Computed values

Zr4CoZn3 (P4/mmm) was studied in DFT (r2SCAN), where its C11 equals 162 GPa, its C12 equals 96.2 GPa, its C13 equals 98.0 GPa, its C33 equals 155 GPa, its C44 equals 69.3 GPa and its C66 equals 70.7 GPa.
MnRh5Zn2 (I4/mmm) was studied in DFT (r2SCAN), where its net magnetization equals 0.00 μB/atom.
Within hybrid DFT (HSE06), Ca1 Cr1 F6 Li1 (P-31c) is found to have a calculated minimum direct band gap of 6.06 eV.
ScPtAuIn (F-43m) was studied in DFT (r2SCAN), where its reflectance (λ = 450 nm) equals 34 %, its reflectance (λ = 550 nm) equals 46 %, its reflectance (λ = 633 nm) equals 69 % and its reflectance (λ = 650 nm) equals 72 %.